First-principles data

When an ordered monolayer of the carboxylic acid C7H5F9O2 (R-COOH → RCOO* + ½ H2, R = 1H,1H,2H,2H-perfluorohexyl) on adsorbate-free Ir(111) surface (2.24 molecules/nm², 1 per cell) is calculated with r2SCAN+rVV10 on rev-vdW-DF2 geometries (remark: this kind of calculation missed its lab check; such changes were mostly too negative), the work function shift ΔΦ on coating is -1.08 eV.
We ran HSE06 on r2SCAN+rVV10 geometries on the 180° domain wall on (10-10) in wurtzite CuBr (the zigzag inversion boundary IDB*) (remark: not checked against measurements; the functionals may have ended in unlike forms of the wall; a lower form on the path isn't counted) and found that its γ_DW is 180 mJ/m².